HSE06 gives AgCd2AlSe4 (space group Cm) (-1.5% uniaxial strain along [100]) an average volume per atom of 27 Å³/atom.
r2SCAN gives Cd2Zn3Ga3 (space group R32) a ΔH$_f$ of 0.2 eV atom⁻¹.
SG4 predicts that Hg$_4$PbMg$_2$Se$_7$ (space group #160) (under 4 GPa pressure) has an average volume per atom of 27 Å³/atom.
HSE06 gives YHfPt2 (space group P4/mmm) a D(E) averaged from about 0.2 eV below to about 0.2 eV above E$_F$ of 0.480 states/eV per atom and a Fermi-surface average of v$_F$ of 6.392 10⁵ m/s.
optB88-vdW gives CuNb$_6$AsP (space group #174) a D(E) averaged from about 0.2 eV below to about 0.2 eV above E$_F$ of 0.897 states/eV per atom.
PBEsol predicts that IrAgS$_2$ (space group #164) has a ΔH$_f$ of -0.2 eV atom⁻¹.
BEEF-vdW predicts that MoW$_5$N$_6$ (space group #156) ((0001) biaxial strain, ε = +1%) has an average volume per atom of 12 Å³/atom.
PET-OMAD-S (machine-learned potential) gives ordered InGaS$_{0.5}$Te$_{2.5}$ (space group #8) ((100) biaxial strain, ε = +4.5%) a total energy per atom referenced to zero strain of 20.71 meV per atom and an average in-plane stress (tensile positive) of 2.132 GPa.